At the r2SCAN level, Ni migration by the interstitial mechanism in wurtzite AlN in P63mc (path: the lowest for long-range travel within one plane, charge 0) (remark: not checked against measurements) shows a migration energy Em at ΔV/V0 = -1.5% (hydrostatic) of 0.973 eV, a migration energy Em at ΔV/V0 = +1.5% (hydrostatic) of 0.929 eV, an activation energy for migration under -2% biaxial strain in the (001) plane of 0.923 eV, an activation energy for migration under +2% biaxial strain in the (001) plane of 0.916 eV, a minimum hopping barrier among orientations at ε = -1% under uniaxial stress σ ∥ [100] of 0.930 eV and a minimum hopping barrier among orientations at ε = +1% under uniaxial stress σ ∥ [100] of 0.923 eV.